DFT results

r²SCAN predicts that RhOF (F-43m) has a magnetization M of 0.00 μ_B/atom.

r²SCAN gives BaO (R3m) a magnetization M of 0.00 μ_B/atom.

r2SCAN+rVV10 predicts that Ac1 Li1 Sb2 Se1 (P4/nmm) has a magnetization M of 0.00 μ_B/atom.

HSE06+D3 gives Ag1 Hg2 I1 Te2 (Cm) a magnetization M of 0.00 μ_B/atom.

r²SCAN predicts that B8 Ru3 W1 (Pmm2) has a magnetization M of 0.00 μ_B/atom.

r2SCAN+rVV10 gives vacancy-ordered double perovskite K2PdBr6 a magnetization M of 0.00 μ_B/atom.

r2SCAN+rVV10 gives As2 Cs1 In2 (I4/mmm) a magnetization M of 0.00 μ_B/atom.

r²SCAN gives Li1 Mg1 N1 (R-3m) a magnetization M of 0.00 μ_B/atom.

GGA-PBE gives Ge1 Mg1 Pt1 (F-43m) a magnetization M of 0.00 μ_B/atom.

r²SCAN predicts that CsWO3(OH) (P21/c) has a magnetization M of 0.00 μ_B/atom.

r2SCAN+rVV10 predicts that Al1 Au1 S2 (R-3m) has a magnetization M of 0.00 μ_B/atom.

r²SCAN gives Tc4 Ti1 Zr4 (I4/mmm) (remark: the magnetic order is undecided) a magnetization M of 0.00 μ_B/atom.